Simulation summary

According to PET-MAD-S 1.6 (machine-learned potential), rhombohedral SnGeSeTe [#160] (remark: doubtful: it relaxed to a cell whose proportions differ from the given one's by over 8%) has an E_f of -0.22 eV/atom. According to HSEsol, rhombohedral Y4Zn3Sn [#166] has a computed band gap of 0.00 eV. According to r²SCAN, BaCa3Zn4Sn4 [C2/m] (remark: doubtful: it includes the strain energy of another functional's geometry) has an E_f of -0.55 eV/atom. At the r2SCAN+SOC level, a (010)-oriented orthorhombic Ag2TlAsS4 surface [#23] (10.2-Å-thick slab) (remark: doubtful: it includes the strain energy of another functional's geometry) shows an E_surf of 0.19 J m⁻².